Simulation summary

pristine rutile SnO₂(110) after adsorption of 4.7 HCl/nm², reaction HCl(g) → HCl(surface, split or whole), A = 1.29 nm² per surface cell by r²SCAN+rVV10 (remark: not checked against measurements; sensitive to the slab's thickness) => avg. reaction energy, zero to current coverage -2.15 eV, average reaction energy from 3.1 per nm² to this coverage -1.76 eV
initially bare GaN(10-10), after replacing 2.0 N per nm² by 3 Cl each, reaction N(surface) + 3 HCl(g) → 3 Cl(surface) + NH3(g), 0.99 nm² cell by HSE06//r²SCAN+rVV10 (remark: not checked against measurements) => avg. reaction energy, zero to current coverage -3.88 eV, average reaction energy from 1.0 per nm² to this coverage -3.55 eV